First-principles data

r2SCAN gives AlLa3 [Pm-3m] a DOS at E_F of 1.45 per eV per atom.